{"compound": "isolated N adatom on Al(111)", "method": "r²SCAN+rVV10", "d_min(adatom–Al) at the lowest-energy adsorption site [angstrom]": 1.83, "height above the topmost atom of the clean surface at the most stable adsorption site [angstrom]": 0.81, "unsigned Hirshfeld spin moment of the adatom in its ground-state adsorption site [μ_B]": 0.00, "energy of the hcp hollow relative to the fcc hollow [eV]": 0.171}